Computed values

| Formula | Case | Method | Remark | Result |
|---|---|---|---|---|
| gas-phase reaction Rh(acac)(cod) → Rh(acac) + cod | acac: acetylacetonate, cod: 1,5-cyclooctadiene | optB88-vdW//PBE0-D3(BJ) | not checked against measurements; a ground state's spin is unsure | ΔH<sub>r</sub>(T = 298 K) 368.9 kJ mol⁻¹ |
| the gas-phase reaction Al(C2H5)2(acac) → AlH(C2H5)(acac) + C2H4 | acac: acetylacetonate | r2SCAN-D4//PBE0-D3(BJ) | not checked against measurements | ΔH<sub>r</sub>(T = 298 K) 128.2 kJ mol⁻¹ |
| gas-phase reaction SiCl3CH2CHCH2 → CH2CHCH2Cl + SiCl2 | - | ωB97M-V//PBE0-D3(BJ) | not checked against measurements | ΔH<sub>r</sub>(T = 298 K) 302.4 kJ mol⁻¹ |
| the gas-phase reaction cyclo[CH(CH(CH3)2)CH2CH2CH(CH3)CH2CH2] → cyclo[CH(CH(CH3)2)CH2CH2CH(CH3)CHCH] + H2 | - | optB88-vdW//PBE0-D3(BJ) | not checked against measurements | ΔH<sub>r</sub>(T = 298 K) 99.9 kJ mol⁻¹ |
| the gas-phase reaction Al(CH3CH(CH3)O)(CH3)2 + cyclo[OSiH2OSiH2] → Al(OSiH2OSiH2OCH(CH3)2)(CH3)2 | second reactant: a molecular model of a siloxane ring of two Si; surface modeled: silica | PW6B95-D3(BJ)//ωB97X-D3(BJ) | not checked against measurements; the new group bends back onto the metal, which a surface may not allow; the bond is only partly broken in the product | ΔH<sub>r</sub>(T = 298 K) -217.1 kJ mol⁻¹ |
| gas-phase reaction WCl<sub>5</sub> + HCOOH → W(HCOO)Cl<sub>4</sub> + HCl | - | ωB97M-V//ωB97X-D3(BJ) | this method missed its lab check on transition metals' reaction enthalpies; strong spin-orbit coupling is left out | ΔH<sub>r</sub>(T = 298 K) -27.4 kJ mol⁻¹; reaction Gibbs free energy (T = 100 °C, p = 1 bar) -16.0 kJ mol⁻¹; reaction Gibbs free energy (T = 200 °C, p = 1 bar) -13.4 kJ mol⁻¹; reaction Gibbs free energy (T = 300 °C, p = 1 bar) -11.0 kJ mol⁻¹; reaction Gibbs free energy (T = 400 °C, p = 1 bar) -8.8 kJ mol⁻¹ |
| gas-phase reaction TiH4 + NH3 → TiH3(NH2) + H2 | - | CCSD(T)//PBE0-D3(BJ) | not checked against measurements | 298 K reaction enthalpy -139.4 kJ mol⁻¹ |
| the gas-phase reaction POCl3 + H2O → POCl2(OH) + HCl | - | ωB97M-V//PBE0-D3(BJ) | not checked against measurements | 298 K reaction enthalpy -44.3 kJ mol⁻¹; ΔG<sub>rxn</sub> at 298 K and 1 bar -46 kJ mol⁻¹; ΔG<sub>rxn</sub> at 500 K and 1 bar -48 kJ mol⁻¹; ΔG<sub>rxn</sub> at 700 K and 1 bar -49 kJ mol⁻¹ |
| the gas-phase ligand exchange CoCp2 + AlCl3 → CoCpCl + AlCpCl2 | - | PBE0-D3(BJ)//ωB97X-D3(BJ) | not checked against measurements | ΔH<sub>r</sub>(T = 298 K) 39.3 kJ mol⁻¹ |
| the gas-phase reaction Si(CH3)3(OC(CH3)(CHC(CH3)(O))) → Si(CH2)(CH3)(OC(CH3)(CHC(CH3)(O))) + CH4 | - | ωB97M(2)//PBE0-D3(BJ) | not checked against measurements | ΔH<sub>r</sub>(T = 298 K) 138.5 kJ mol⁻¹ |
| gas-phase reaction SiF3(NEt2) → SiHF3 + EtN=CHMe | - | r2SCAN-D4//PBE0-D3(BJ) | not checked against measurements | 298 K reaction enthalpy 148.4 kJ mol⁻¹ |
| gas-phase reaction SnCl3(StBu) → SnCl3(SH) + Me2C=CH2 | - | CCSD(T)//PBE0-D3(BJ) | not checked against measurements | 298 K reaction enthalpy 85.1 kJ mol⁻¹ |
| gas-phase reaction BH2(NEt2) → BH2(NHEt) + C2H4 | - | ωB97M-V//PBE0-D3(BJ) | not checked against measurements | 298 K reaction enthalpy 77.8 kJ mol⁻¹; ΔG<sub>rxn</sub> at 298 K and 1 bar 27 kJ mol⁻¹; ΔG<sub>rxn</sub> at 500 K and 1 bar -8 kJ mol⁻¹; ΔG<sub>rxn</sub> at 700 K and 1 bar -42 kJ mol⁻¹ |
| gas-phase reaction Ru(tBu-amd)2(CO)2 + H2 → RuH(tBu-amd)(CO)2 + HtBu-amd | tBu-amd: N,N'-di-tert-butylacetamidinato | ωB97M-V//PBE0-D3(BJ) | not checked against measurements | 298 K reaction enthalpy 61.6 kJ mol⁻¹; ΔG<sub>rxn</sub> at 298 K and 1 bar 25 kJ mol⁻¹; ΔG<sub>rxn</sub> at 500 K and 1 bar 0.0 kJ mol⁻¹; ΔG<sub>rxn</sub> at 700 K and 1 bar -24 kJ mol⁻¹ |
| gas-phase reaction Hf(OiPr)4 + H2O → Hf(OH)(OiPr)3 + iPrOH | - | ωB97M-V//PBE0-D3(BJ) | not checked against measurements | 298 K reaction enthalpy 10.3 kJ mol⁻¹; ΔG<sub>rxn</sub> at 298 K and 1 bar -3 kJ mol⁻¹; ΔG<sub>rxn</sub> at 500 K and 1 bar -14 kJ mol⁻¹; ΔG<sub>rxn</sub> at 700 K and 1 bar -25 kJ mol⁻¹ |
| the gas-phase reaction Cu(Me-amd) → Cu + Me-amd | Me-amd: N,N'-dimethylacetamidinate | optB88-vdW//PBE0-D3(BJ) | not checked against measurements | ΔH<sub>r</sub>(T = 298 K) 239.3 kJ mol⁻¹ |